{"compound": "isolated slab with 6 metal-atom layers built from bulk P21/c ZrO₂ in the (111) orientation", "system": "bare, Al_Zr and H_i co-doping, 1 and 1 per 49 Å² cell, dopants in the first cation layer at the surface", "method": "one-shot HSE06 on r2SCAN+rVV10 orbitals and geometries", "remark": "the same calculation in r2SCAN+rVV10 missed its lab check; includes a lasting rearrangement of the host", "segregation energy from the film's middle (negative if favorable) [eV per Al]": -1.104}